We ran DFT (r2SCAN) on Er3O2F5 (space group Pnma) (at 300 K) and found that its phonon frequency at which cumulative κ_lat reaches 50% of the total is 54 cm⁻¹ and its phonon frequency at which cumulative κ_lat reaches 90% of the total is 156 cm⁻¹.

When pyrite-type PbO2 (space group Pa-3) (at 600 K) is calculated with DFT (r2SCAN), the phonon frequency at which cumulative κ_lat reaches 50% of the total is 73 cm⁻¹ and the phonon frequency at which cumulative κ_lat reaches 90% of the total is 240 cm⁻¹.

When tetragonal ZnInGaTe4 (space group I-4, No. 82) (T/K = 600) is calculated with r2SCAN+rVV10, the phonon frequency at which cumulative κ_lat reaches 50% of the total is 30 cm⁻¹ and the phonon frequency at which cumulative κ_lat reaches 90% of the total is 62 cm⁻¹.

We ran r2SCAN+U on monoclinic NiMnO2F2 (space group P2/c, No. 13) (T/K = 300) and found that its phonon frequency at which cumulative κ_lat reaches 50% of the total is 98 cm⁻¹ and its phonon frequency at which cumulative κ_lat reaches 90% of the total is 240 cm⁻¹.